Simulation summary

La3BiO (space group R-3m), B substitutional on O, 1 in 7 by PBEsol → ΔE_sub 5.99 eV
ThSi2-type YSi2 (space group I41/amd), Cd substitutional on Y, 1 in 18 by PBEsol → ΔE_sub 3.76 eV